DFT results

At the LAK on r2SCAN geometries level, a Ga atom (bonded to 4 O; 3.66 Å from the defect) at an O vacancy (charge 0; the missing O was bonded to 2 In and 1 Ga; nearest metals Ga at 1.2 Å, In at 1.8 Å, In at 2.6 Å, Ga at 3.3 Å and Zn at 3.6 Å) in amorphous InGaZnO4 of low density (5.53 g/cm³) (remark: such values missed their lab check; a learned potential made the glass) shows a ⁷¹Ga quadrupolar coupling constant C_Q of 24.6 MHz.